DFT results

1. Y5RuIn4 (space group P4/mmm), neutral Ru vacancy, 40-atom cell, from the pure elements: MACE-MPA-0 (machine-learned potential) formation enthalpy 0.88 eV
2. Zn$_7$S$_5$Te$_2$ (space group Cm), neutral S interstitial, 28-atom supercell, referenced to the pure elements: optB88-vdW (remark: doubtful: it includes the strain energy of another functional's geometry) formation enthalpy 1.68 eV
3. Ba$_3$In$_5$ (space group P6$_3$/mmc), neutral Ba vacancy (14-fold site), Ba-rich case, periodic cell with 32 atoms: TM (remark: doubtful: it includes the strain energy of another functional's geometry) formation enthalpy 2.50 eV
4. silicon(IV) oxide (space group P1), neutral B at an interstitial site, Si-rich case, periodic cell with 24 atoms: BLYP (remark: doubtful: it includes the strain energy of another functional's geometry) formation enthalpy 2.73 eV